We ran PET-MAD-S 1.6 (machine-learned potential) on Ti₄C₂AsSe (space group #187) and found that its second-order elastic constant C44 is 147.1 GPa, its polycrystalline Poisson's ratio ν (Hill average) is 0.177, its polycrystalline longitudinal elastic wave velocity vl is 7.348 km s⁻¹, its transverse wave speed cT in a polycrystalline solid is 4.603 km s⁻¹ and its Debye temperature (elastic) is 635.9 K. When WAlB₄ (space group #191) is calculated with MACE-MPA-0 (machine-learned potential), the second-order elastic constant C44 is 42.27 GPa, the polycrystalline Poisson's ratio ν (Hill average) is 0.356, the polycrystalline longitudinal elastic wave velocity vl is 7.620 km s⁻¹, the transverse wave speed cT in a polycrystalline solid is 3.601 km s⁻¹ and the Debye temperature (elastic) is 584.8 K. When Ti₂ZrC (space group #194) is calculated with PET-OMAD-S (machine-learned potential), the second-order elastic constant C44 is 29.87 GPa, the polycrystalline Poisson's ratio ν (Hill average) is 0.311, the polycrystalline longitudinal elastic wave velocity vl is 5.786 km s⁻¹, the transverse wave speed cT in a polycrystalline solid is 3.030 km s⁻¹ and the Debye temperature (elastic) is 407.2 K. We ran PET-OMat-S (machine-learned potential) on Rb2CaMgBi2 (space group P-4m2) and found that its second-order elastic constant C44 is 8.48 GPa, its polycrystalline Poisson's ratio ν (Hill average) is 0.247, its polycrystalline longitudinal elastic wave velocity vl is 2.619 km s⁻¹, its transverse wave speed cT in a polycrystalline solid is 1.518 km s⁻¹ and its Debye temperature (elastic) is 146.2 K. We ran SevenNet-l3i5 (machine-learned potential) on HfNiC (space group #189) and found that its second-order elastic constant C44 is 110.3 GPa, its polycrystalline Poisson's ratio ν (Hill average) is 0.396, its polycrystalline longitudinal elastic wave velocity vl is 5.364 km s⁻¹, its transverse wave speed cT in a polycrystalline solid is 2.227 km s⁻¹ and its Debye temperature (elastic) is 333.6 K. When MgInCu3Ag (space group R3m) is calculated with PET-OMAD-S (machine-learned potential), the second-order elastic constant C44 is 36.04 GPa, the polycrystalline Poisson's ratio ν (Hill average) is 0.325, the polycrystalline longitudinal elastic wave velocity vl is 4.340 km s⁻¹, the transverse wave speed cT in a polycrystalline solid is 2.212 km s⁻¹ and the Debye temperature (elastic) is 297.5 K. We ran DFT-PBEsol on Mg₂La₃In (space group #123) and found that its second-order elastic constant C44 is 35.53 GPa, its polarization-averaged intraband plasma energy is 3.271 eV, its ħω_p,ab is 3.227 eV, its c-axis Drude plasma frequency is 3.357 eV, its product of resistivity and electron mean free path, averaged over directions is 15.60 10⁻¹⁶ Ω m² and its in-plane ρλ product is 15.05 10⁻¹⁶ Ω m². When CaIrB (space group #187) is calculated with PET-OMat-S (machine-learned potential), the second-order elastic constant C44 is 29.46 GPa, the polycrystalline Poisson's ratio ν (Hill average) is 0.328, the polycrystalline longitudinal elastic wave velocity vl is 4.343 km s⁻¹, the transverse wave speed cT in a polycrystalline solid is 2.196 km s⁻¹ and the Debye temperature (elastic) is 284.9 K.